Simulation summary

Task: estimate the DFT-r2SCAN result for an O vacancy with added 2 H near the interface of SiO2 on the polar faces of Al0.25Ga0.75N (1.0 Å into the amorphous SiO2 from interface 1, the metal face, (0001), of Al0.25Ga0.75N against SiO2) (remark: one site in one model; includes a wider rearrangement of the stack; not checked against measurements).
Answer: binding energy of 2 H relative to free atoms (positive = bound), in charge state +2 before and after 5.73 eV and energy released on binding 2 free H atoms, E_F at mid-gap of Al0.25Ga0.75N 5.73 eV

Q: What does DFT-r2SCAN give for an N vacancy decorated with 2 H atoms in the interfacial region of Al2SiO5 on GaN(0001) (1.5 Å into the GaN from interface 1, the Ga face, (0001), of GaN against Al2SiO5) (remark: one site in one model; the defect moves or rebonds away from this site; includes a wider rearrangement of the stack; the passivant doesn't stay bonded at the defect; an unsure charge correction; not checked against measurements)?
A: The E_b(2 H), free-atom reference, positive if bound, E_F at E_V(GaN) is 5.30 eV.

Task: estimate the HISS result for an O vacancy with added 2 H near the interface of orthorhombic Hf0.5Zr0.5O2(100) on amorphous SiO2 (5.7 Å into the amorphous SiO2 from interface 1) (remark: one site in one model; not checked against measurements).
Answer: binding energy of 2 H relative to free atoms (positive = bound), in charge state 0 before and after 6.17 eV and binding energy (positive if bound) relative to 2 free H atoms (Fermi level at the CBM of orthorhombic Hf0.5Zr0.5O2) 6.17 eV

Q: What does DFT-HSE06 give for the V_N + 2H defect close to the interface of Si3N4 on the polar faces of GaN (1.4 Å into the GaN from interface 1, the Ga face, (0001), of GaN against Si3N4) (remark: one site in one model; a lower state of another sort isn't counted; its depth differs with its charge; not checked against measurements)?
A: The E_b relative to 2 isolated H atoms (E_b > 0 if bound), E_F at the conduction band minimum of GaN is 4.05 eV.